DFT results

compound & space group & system & functional & result \\
\hline
CaNiSn & No. 129 & at the lattice parameters of CaNiGe & r2SCAN meta-GGA & density of states within about 0.2 eV of the Fermi energy 0.668 states/eV per atom \\
TiNb$_2$Mn$_3$ & No. 123 & uniaxially strained by +0.5% along [100] & r²SCAN-L & density of states within about 0.2 eV of the Fermi energy 0.586 states/eV per atom; spin polarization near the Fermi level -39.35 %; largest local magnetic moment (spin contribution) 0.351 μB \\